First-principles data

r2SCAN predicts that La2HFCl4 (C2/m, No. 12) has a mean clamped-ion dielectric constant of 3.253 and a n_avg (long-wavelength limit, mean over directions) of 1.804.
vdW-DF2 predicts that a molybdenum substitutional on phosphorus (Mo_P) in enargite-type Cu3PSe4 (1 in every 4 substituted) has a calculated HOMO-LUMO gap of 0.000 eV.
r2SCAN gives SnPb2Mg2Se2Te3 (Imm2, No. 44) a mean atomic volume of 29.0 Å³ per atom.
vdW-DF2 gives a 2D sheet of SbSe2 (P-3m1, No. 164) (1-layer) a cleavage energy E_cl of 0.31 J m⁻².